DFT results

In2GaN3 (#20), neutral N-site vacancy (next to 2 Ga and 2 In), 24-atom cell, chemical potentials of the pure elements by BLYP (remark: doubtful: it includes the strain energy of another functional's geometry) → defect formation enthalpy ΔHf 1.61 eV
CrAu12Ag3 (#123), neutral Ag-site vacancy (site 1 of 2), 32-atom cell, chemical potentials of the pure elements by PBEsol → defect formation enthalpy ΔHf 0.75 eV